{"formula": "interstitial O near the interfaces of the Si(001)/SiO2/Hf0.5Zr0.5O2 stack", "case": "0.7 Å into the amorphous SiO2 from interface 2, the first interface of SiO2 with Hf0.5Zr0.5O2, bonded to 1 Hf + 2 Zr at charge 0, bonded to 1 Hf + 2 Si at charge -2", "xc": "HSE06", "remark": "one site in one model; shallow levels aren't counted; its depth differs with its charge", "stable charge q for E_V ≤ E_F ≤ E_C of Si [e]": -2}
{"formula": "interstitial Cl in amorphous Ga2O3", "case": "mean over sites", "xc": "DD-PBE0", "remark": "a learned potential made the glass; not checked against measurements; a lower hop is often missed; one hop doesn't show how mobile it is", "minimum Cl jump barrier, charge state -1 [eV]": 1.84}
{"formula": "reaction Si(OH)F2-OH + H2O (Si–O cleavage, aq)", "case": "neat H₂O, associative path, 3 added explicit H₂O", "xc": "PBE0-D3(BJ)/SMD//B3LYP-D4", "remark": "this method missed its lab check; the vibrations don't confirm a saddle", "free energy of the Si–O bond-forming transition state TS1 relative to the isolated reactants at 25 °C [kJ mol⁻¹]": 30.0, "Gibbs free energy of the fourth transition state (Si-O bond cleavage) relative to the separated reactants at 25 °C [kJ mol⁻¹]": 29.7}
{"formula": "amorphous In-Ga oxide (In:Ga = 1:5)", "case": "O atom (bonded to 1 In and 2 Ga; 3.97 Å from the defect) at an O vacancy holding one H (charge -1; as H on metal; the missing O was bonded to 3 Ga; nearest metals Ga at 2.0 Å, Ga at 2.2 Å, Ga at 2.2 Å, Ga at 3.4 Å and In at 3.5 Å)", "xc": "r2SCAN", "remark": "not checked against measurements; a learned potential made the glass; it may ionize in a larger cell; metals trap two of the electrons, and in HSE06 such forms are almost never as stable as charge +1; without the cell's charged background, about 0.2 eV higher per unit of positive charge; with the core hole its sign may differ", "initial-state contribution to the O 1s binding energy shift from the average over O atoms in the defect-free film [eV]": -0.28, "ΔE_B(O 1s, initial state) with respect to the same site in the defect-free cell [eV]": -0.07}
{"formula": "a-SiO2 with 1.4 free OH/nm²", "case": "one impact of a neutral 25 eV Cl atom, normal incidence, impact line 0.34 Å from an O atom 0.6 Å below the top and 1.46 Å from a Si atom 1.2 Å below the top, slab at 0 K", "xc": "r2SCAN molecular dynamics", "remark": "the slab is thin for this impact; one trajectory, not a mean; a learned potential made the glass", "max. Cl depth relative to the highest host atom (positive below, negative above) [Å]": 1.70}
{"formula": "gas-phase reaction AlH3(thf) → AlH3 + THF", "case": "thf: tetrahydrofuran", "xc": "a collision-limit estimate on ωB97M-V//PBE0-D3(BJ)", "remark": "not checked against measurements", "log10 of an upper bound on the high-pressure rate constant in s⁻¹ at 200 °C": 5.2, "log10 of an upper bound on the high-pressure rate constant in s⁻¹ at 300 °C": 7.2, "log10 of an upper bound on the high-pressure rate constant in s⁻¹ at 400 °C": 8.7}
{"formula": "reaction MoO2(acac)2(g) + 3 H2O(g) → Mo(s) + 7/2 C2H4(g) + 3 HCHO(g) + 3 O2(g)", "case": "acac: acetylacetonate", "xc": "CCSD(T) with measured sublimation enthalpies", "Δ_rH(298 K) [eV]": 18.51}
{"formula": "HCO on CO-precovered Ir(111) (3.9 CO/nm²)", "case": "A = 1.03 nm²", "xc": "optB88-vdW//rev-vdW-DF2", "remark": "the same calculation in rev-vdW-DF2 missed its lab check on clean surfaces", "ΔE_f (vs. CH4(g), H2O(g), H2(g)) [eV]": 1.29, "adsorption energy relative to that on the clean surface (positive = destabilized) [eV]": 0.19}
{"formula": "amorphous In-Zn oxide (In:Zn = 1:5)", "case": "O atom (bonded to 4 Zn; 3.80 Å from the defect) at interstitial H (charge +1; as a hydroxyl; nearest metals Zn at 2.4 Å, Zn at 2.4 Å, Zn at 2.5 Å, In at 2.7 Å and Zn at 2.7 Å)", "xc": "r2SCAN", "remark": "not checked against measurements; a learned potential made the glass; without the cell's charged background, about 0.2 eV higher per unit of positive charge; with the core hole its sign may differ", "initial-state contribution to the O 1s binding energy shift from the average over O atoms in the defect-free film [eV]": 0.50, "ΔE_B(O 1s, initial state) with respect to the same site in the defect-free cell [eV]": 0.05}
{"formula": "NiAl", "sg": "Pm-3m", "case": "dissolved K, rich limits set by the pure elements or spontaneous vacancies, ignoring other compounds", "xc": "r2SCAN", "remark": "this method missed its lab check", "equilibrium activation energy for diffusion by the Al vacancy mechanism, relative to its most stable site (Ni-rich limit) [eV]": 2.56, "Al-rich equilibrium activation enthalpy of diffusion via V_Al, with its most stable site as the zero of energy [eV]": 3.74}
{"formula": "bare Ge(111), with adatoms and rest atoms (2×2)", "case": "etch step CF3I(g) → CF3 (on 1 Ge) + I (on 1 Ge) (CF3I breaking its C-I bond), in-plane cell area of 1.66 nm²", "xc": "transition-state theory on HSE06-D3(BJ)//r2SCAN+rVV10", "remark": "not checked against measurements", "base-10 logarithm of the reaction rate in s⁻¹ per unoccupied site, starting from the gaseous reactant at 1 Torr and 25 °C": -1.5, "base-10 logarithm of the reaction rate in s⁻¹ per unoccupied site, starting from the gaseous reactant at 1 Torr and 250 °C": -0.3, "base-10 logarithm of the reaction rate in s⁻¹ per unoccupied site, starting from the gaseous reactant at 1 Torr and 600 °C": 0.6, "log base 10 of the per-second reaction rate constant of the adsorbed species at 25 °C": 2.1, "log base 10 of the per-second reaction rate constant of the adsorbed species at 250 °C": 6.6, "log base 10 of the per-second reaction rate constant of the adsorbed species at 600 °C": 8.9}
{"formula": "Me3SiNMe2/bare IrO2(110)", "case": "molecularly adsorbed at 0.83 per nm²", "xc": "rev-vdW-DF2", "remark": "distant slab atoms move, so it may depend on the cell's size; the thin slab distorts; at best metastable, as a reacted form is lower in r2SCAN+rVV10", "length of the shortest adsorbate-to-surface H-Ir bond [Å]": 1.86}